Computed values

[LAK on r²SCAN geometries] 4H-SiC (P63mc) doped with antimony to 1.3×10²¹ cm⁻³ (2.78% of the carbon sites), periodic array of neutral dopants, site beside 4 Si (hexagonal), at the undoped r2SCAN lattice, site symmetry 3m, no spin-orbit coupling (remark: not checked against measurements; another form is close in energy, and other methods may prefer it; the valence band edge is ill-defined): calculated mean energy of the second-lowest impurity band in the gap (above the valence band edge) = 0.42 eV, calculated bottom of the second-lowest impurity band in the gap (above the valence band edge) = 0.060 eV, calculated top of the second-lowest impurity band in the gap (above the valence band edge) = 0.70 eV, filling of the second-lowest impurity band in the gap = 100 %, share on Sb of the second-lowest impurity band in the gap = 33 %, share on Sb's neighbors of the second-lowest impurity band in the gap = 13 %